Computed values

alpha-ZrNBr was studied in r2SCAN+rVV10, where its average Bader charge of Zr equals 2.36 e, its average Bader charge of N equals -1.70 e and its average Bader charge of Br equals -0.66 e.
Within DFT (r2SCAN), recoil-free γ-ray resonance absorption by ruthenium-99 in cubic HfZrRu2 in #225 is found to have a Ru isomer shift relative to Ru metal of -0.07 mm/s and an eQV_zz(Ru) of 0.00 mm/s.
Within DFT (r2SCAN), orthorhombic Ni14CuAs in #38 is found to have a Ni-3d N(EF) per eV per Ni atom of 1.13, a Cu-3d N(EF) per eV per Cu atom of 0.18, an As-4s N(EF) per eV per As atom of 0.071 and an As-4p N(EF) per eV per As atom of 0.31.
triclinic C16H16CuN4O8 in #2 was studied in r2SCAN+rVV10, where its ΔE_hull equals 219 meV per atom, its cohesive energy Ec equals 4.98 eV/atom and its density equals 1.87 g cm⁻³.